{"formula": "NaAg2Br2I", "sg": "P3m1", "case": "+3% biaxial strain in the (11-20) plane, other dimensions held", "xc": "SevenNet-0 (machine-learned potential)", "strain energy per atom [meV per atom]": 4.692, "mean biaxial stress (tension positive) [GPa]": 0.708}
{"formula": "β-antimony(III,V) oxide", "sg": "C2/c", "case": "+1.6% uniaxial deformation along [001], cell otherwise fixed", "xc": "PBEsol+D3(BJ)", "strain energy per atom [meV per atom]": 2.115, "applied uniaxial stress (σ > 0 for tension) [GPa]": 3.328}
{"formula": "LiTiV2O6", "sg": "Cm", "case": "biaxially strained by -1.6% in the (100) plane", "xc": "PET-OMat-S (machine-learned potential)", "strain energy per atom [meV per atom]": 2.485, "mean biaxial stress (tension positive) [GPa]": -2.372}
{"formula": "SnPtS2Se2", "sg": "P3m1", "case": "+1.12% shear deformation between [11-20] and [0001]", "xc": "PBE+D3(BJ)", "strain energy per atom [meV per atom]": 0.139, "tangential stress [GPa]": 0.181}